First-principles data

SevenNet-l3i5 (machine-learned potential) gives V₃Si₂C₂N₃ [R3m, No. 160] a formation enthalpy of -0.5 eV per atom.
r2SCAN predicts that Hf3TiRh4Si4 [Cc] has a formation enthalpy of -1.1 eV per atom.
LDA predicts that Mn₄WTi [F4̄3m, No. 216] (remark: doubtful: it includes the strain energy of another functional's geometry) has a formation enthalpy of -0.2 eV per atom.
PBEsol gives BiIn₂As [P4̄m2, No. 115] a formation enthalpy of 0.0 eV per atom.